Calculated properties

According to rev-vdW-DF2, the elementary step SiH₂I₂(ads) → SiHI₂(ads) + H(ads) on Ni-terminated δ-Ni₂Si(100) (cell axes b < a < c) at Ni precoverage of 22.9 nm⁻² (slab cell with a surface area of 1.05 nm²) (remark: this method missed its lab check on clean surfaces' barriers; the saddle is mainly another motion than the bond's breaking; further bonds break past the saddle) has a transition-state energy referenced to the vapor-phase reactant of -1.55 eV.

According to PBEsol on r2SCAN+rVV10 geometries, (001)-oriented polar orthorhombic Hf₀.₅Zr₀.₅O₂ (space group Pca2_1) between short-circuited (110)-oriented tungsten electrodes (8 cation planes thick, ordered alloy, bcc W strained to fit the film, abrupt single-domain model, polarization counted from cubic fluorite, with V in place of all the outermost cations and 1/2 O added for each outermost cation at its top interface, polarized toward the top interface) (remark: not checked against measurements; sensitive to spin) has a through-thickness electric field in the film (positive along P, negative against it) of 4.9 MV/cm.